DFT results

compound & symmetry & case & method & remark & highest-frequency Γ mode without LO–TO splitting [cm^-1] \\
\hline
Cs2PbBr4 & C2/m & - & PBEsol & without LO-TO splitting & 125 \\
Ga7NAs6 & I-4m2 & - & GFN1-xTB (tight binding) & without LO-TO splitting & 349 \\
monoclinic AgGaSe$_2$O$_8$ & C2/m & -2% biaxial strain in the (001) plane & PBEsol & without LO-TO splitting & 921 \\
tetragonal CsAgPo & P4/nmm & +3% biaxial strain in the (001) plane & PET-MAD-S 1.6 (machine-learned potential) & without LO-TO splitting & 82 \\
In3Te4 & R-3m & -1% biaxial strain in the (0001) plane & r2SCAN+D3(BJ) & without LO-TO splitting & 162 \\
YCuSe2 & P3m1 & - & PBEsol & without LO-TO splitting & 223 \\
orthorhombic barium zinc cadmium germanide (Ba$_2$ZnCd$_3$Ge$_4$) & C222 & on the lattice of Ba2MgCd3Ge4 & PET-MAD-S 1.6 (machine-learned potential) & without LO-TO splitting & 180 \\
trigonal rubidium sodium zinc antimonide (RbNaZn$_2$Sb$_2$) & P$\bar{3}$m1 & - & PBEsol & without LO-TO splitting & 210 \\